Computed values

α-cristobalite SiO2(101) with 4.9 F per nm², surface Si atom (bonded to 3 O and F, and to N of the adsorbate; 1.5 Å below the adsorbate-free surface's top heavy atom) beside intact adsorbed Zr(NMe2)4, coverage 0.61 per nm² by r2SCAN+rVV10 (remark: at best metastable, as a reacted form is lower) -> shortest bond length Si-O 1.64 Å, longest bond length Si-O 1.71 Å, bond length Si-F 1.81 Å, bond length Si-N (to the adsorbate) 1.85 Å